{"formula": "amorphous HfO2 with 6.7 OH per nm², carrying the product of O-H* + Ru(PhEt)(Et-chd) → O-Ru(PhEt)(Et-chd·H)*", "case": "reaction Ru(PhEt)(Et-chd·H)* + H2 → Ru(Et-chd·H)(H2)* + PhEt (with further changes of bonds), 1.19 nm² cell, gas at 10 Pa", "xc": "transition-state theory on HSE06-D3(BJ)//r2SCAN+rVV10", "remark": "not checked against measurements; a lower path may exist; one patch of a glass that a learned potential made; the precursor's own reaction is doubtful; the saddle covers only part of the step; with estimated vibrations", "base-10 logarithm of the unimolecular rate constant from the adsorbed state in s⁻¹ at 250 °C": -1.0}
{"formula": "pristine W(110)", "case": "reaction MoCl5 → MoCl5* (between the inhibitors) at a full inhibitor layer of CF3C2H4SH (bound by CF3C2H4SH → C3H4SF3* + ½ H2; 6.1 per nm²), less one molecule per cell,, in-plane cell area 1.48 nm², pressure of the gas 10 Pa", "xc": "transition-state theory on rev-vdW-DF2//r2SCAN+rVV10", "remark": "not checked against measurements; from a constrained structure, not a true saddle; the inhibitors move aside, over an unknown barrier; the reference layer relaxed to a lower form; the top may be a constrained point on the way into the layer; with estimated vibrations", "base-10 logarithm of the unimolecular rate constant from the adsorbed state in s⁻¹ at 400 °C": -1.5}
{"formula": "amorphous SiO2 surface with 4.1 F atoms per nm²", "case": "reaction MoOCl4 → MoOCl3* + Cl* (opening one of the surface's Si-O bonds), in-plane cell area 1.45 nm², pressure of the gas 10 Pa", "xc": "transition-state theory on optB88-vdW//r2SCAN+rVV10", "remark": "r2SCAN+rVV10 missed its lab check on sticking probabilities; a higher saddle may lie on the way; one patch of a glass that a learned potential made; the slab has a lower form; with estimated vibrations", "base-10 logarithm of the unimolecular rate constant from the adsorbed state in s⁻¹ at 250 °C": -0.6}
{"formula": "pristine Cu(111)", "case": "reaction AlMe2(OiPr) → C5H12AlO* + H* (by C-H scission; AlMe2(OiPr) = isopropoxodimethylaluminium) at a full inhibitor layer of acetylacetone (enol) (bound by Hacac → C5H7O2* + ½ H2; 2.7 per nm²), in-plane cell area 1.48 nm², pressure of the gas 10 Pa", "xc": "transition-state theory on optB88-vdW//r2SCAN+rVV10", "remark": "not checked against measurements; the inhibitors move aside, over an unknown barrier; with estimated vibrations", "base-10 logarithm of the unimolecular rate constant from the adsorbed state in s⁻¹ at 250 °C": -7.3}
{"formula": "pristine Ru(0001)", "case": "reaction [C5H14NSi]* + Ta(NtBu)(NMe2)3 → NMe2* + [C5H14NSi]Ta(NtBu)(NMe2)2* (Ta(NtBu)(NMe2)3 = (tert-butylimido)tris(dimethylamido)tantalum) at a full inhibitor layer of (dimethylamino)trimethylsilane (bound by SiMe3(NMe2) → SiC5H14N* + ½ H2; 1.9 per nm²), in-plane cell area 1.57 nm², pressure of the gas 10 Pa", "xc": "transition-state theory on optB88-vdW//r2SCAN+rVV10", "remark": "not checked against measurements; from a constrained structure, not a true saddle; with estimated vibrations", "base-10 logarithm of the unimolecular rate constant from the adsorbed state in s⁻¹ at 250 °C": -18.6}